First-principles data

Q: What does r2SCAN give for Ru2ZrSi [Cmcm]?
A: The colour CIELAB (L*) is 78, the colour CIELAB (a*) is 1, the colour CIELAB (b*) is 1 and the colour CIELAB (C*) is 1.

Q: What does HSE06 give for Cu2NiTeO6 [I212121]?
A: The sizes of the largest moments within atomic spheres (Ni) is 1.70 μB and the sizes of the largest moments within atomic spheres (Cu) is 0.76 μB.